DFT results

Formula; Case; Theory; Remark; Result
H diffusion into the Cu(100) surface; θ_H = 1.7 atoms/nm², lowest surface minimum → lowest subsurface minimum ≤ 2.15 Å deep, tunneling excluded; BEEF-vdW + harmonic transition-state theory on rescaled rev-vdW-DF2 geometries and vibrations; -; "log₁₀(k/s⁻¹) at 200 °C 2.2; log₁₀(k/s⁻¹) at 300 °C 4.1; log₁₀(k/s⁻¹) at 400 °C 5.3"
gas-phase reaction BHCl2 → BCl + HCl; -; transition-state theory on r2SCAN-D4//PBE0-D3(BJ) with Lindemann falloff; "the same calculation in ωB97M-V missed its lab check on main-group rates; the saddle lies below the separated products"; log10 k(T, p) in s⁻¹ for T = 300 °C, p = 100 Pa, bath gas N2 -21.1
inward diffusion of C at the Si-terminated CoSi2(111) surface; 2.0 C atoms/nm², from its most stable site on the surface to that up to 2.58 Å deep; rev-vdW-DF2 + harmonic transition-state theory; "not checked against measurements; the thin clean slab is slightly more stable with its upper planes slid"; "log₁₀(k/s⁻¹) at 200 °C 12.6; log₁₀(k/s⁻¹) at 300 °C 12.7; log₁₀(k/s⁻¹) at 400 °C 12.7"
the gas-phase reaction SiH3I → SiH2 + HI; -; transition-state theory on r2SCAN-D4//PBE0-D3(BJ) with Lindemann falloff; "the same calculation in ωB97M-V missed its lab check on main-group rates; the saddle lies below the separated products"; log10 k(T, p) in s⁻¹ for T = 300 °C, p = 100 Pa, bath gas N2 -15.4
inward diffusion of N at the Ru(0001) surface; 1.7 N atoms/nm², from its most stable site up to 2.15 Å deep to that 2.15 to 4.3 Å deep; RPBE + harmonic transition-state theory on rescaled rev-vdW-DF2 geometries and vibrations; -; "log₁₀(k/s⁻¹) at 200 °C -11.8; log₁₀(k/s⁻¹) at 300 °C -7.4; log₁₀(k/s⁻¹) at 400 °C -4.4"
gas-phase reaction Al(CH3)2Cp → Al(CH2)Cp + CH4; -; transition-state theory on CCSD(T)//PBE0-D3(BJ) with Lindemann falloff; the same calculation in ωB97M-V missed its lab check on main-group rates; log10 k(T, p) in s⁻¹ for T = 300 °C, p = 100 Pa, bath gas N2 -15.5
subsurface O migration toward the Si-terminated (111) surface of TiSi2 (C54); axes a < b < c, the most weakly bound atom of an adsorbed layer of 4.4 O atoms/nm² (3 per cell), with the others left on the surface, from its most stable site up to 2.15 Å deep to that on the surface; r2SCAN+rVV10 + harmonic transition-state theory on rescaled rev-vdW-DF2 geometries and vibrations; "not checked against measurements; the clean surface is partly reconstructed; metastable, as a structure with a displaced host atom lies lower"; "log₁₀(k/s⁻¹) at 200 °C 11.1; log₁₀(k/s⁻¹) at 300 °C 11.4; log₁₀(k/s⁻¹) at 400 °C 11.7"
outward diffusion of F at the Si-terminated TaSi2(10-12) surface; 1.0 F atoms/nm², from its most stable site 2.15 to 4.3 Å deep to that up to 2.15 Å deep; r2SCAN+rVV10 + harmonic transition-state theory on rescaled rev-vdW-DF2 geometries and vibrations; "not checked against measurements; a host atom moved far off its site; the saddle leads to a state with a displaced host atom"; "log₁₀(k/s⁻¹) at 200 °C 4.5; log₁₀(k/s⁻¹) at 300 °C 5.9; log₁₀(k/s⁻¹) at 400 °C 6.9"
gas-phase reaction Si2H6 → SiH3SiH + H2; -; transition-state theory on PBE0-D3(BJ) with Lindemann falloff; "the same calculation in ωB97M-V missed its lab check on main-group rates; the saddle lies below the separated products"; log10 k(T, p) in s⁻¹ for T = 300 °C, p = 100 Pa, bath gas N2 -5.6
amorphous SiCN:H with a hydrogen content of 39 at.% (simulation cell Si36N22C28H54); reaction Si-H + NH3 → Si-NH2 + H2 of one molecule with one Si-H bond, at one 1.5 Å Si–H bond selected for a low transition-state energy, attacked Si coordinated by 2 H, 1 N and 1 C, leaving H by 1 Si; transition-state theory on r2SCAN+rVV10; "not checked against measurements; the glass is a bond-switching model; may be several orders of magnitude too high; the highest of 2 saddles; no tunnelling or back reaction"; "lg k at 25 °C (rate constant k in s⁻¹, reactant molecule already beside the bond) -10.1; log10 of the reaction rate per bond in s⁻¹ at 25 °C, in equilibrium with the gas at 1 bar -10.4"
amorphous HfO2; reaction Hf-O + H2 → Hf-H + H-O of one molecule with one Hf-O bond, at one 2.17 Å bond picked as typical, with the attacked Hf bonded to 7 O, and the leaving O to 4 Hf at angles of 101°, 106° and 130° to the bond; transition-state theory on r2SCAN+rVV10; "not checked against measurements; a learned potential made the glass; the search is unsure in glasses with a metal; rough, as the saddle's unstable mode wasn't resolved; the attacked bond doesn't fully break; no tunnelling or back reaction"; "lg k at 400 °C (rate constant k in s⁻¹, reactant molecule already beside the bond) -1.4; log10 of the reaction rate per bond in s⁻¹ at 400 °C, in equilibrium with the gas at 1 bar -11.0; lg k at 900 °C (rate constant k in s⁻¹, reactant molecule already beside the bond) 4.3; log10 of the reaction rate per bond in s⁻¹ at 900 °C, in equilibrium with the gas at 1 bar -3.7"
gas-phase reaction SiH3OCH(CH3)2 → CH3C(CH3)O + SiH4; -; transition-state theory on CCSD(T)//PBE0-D3(BJ) with Lindemann falloff; the same calculation in ωB97M-V missed its lab check on main-group rates; log10 k(T, p) in s⁻¹ for T = 300 °C, p = 100 Pa, bath gas N2 -13.9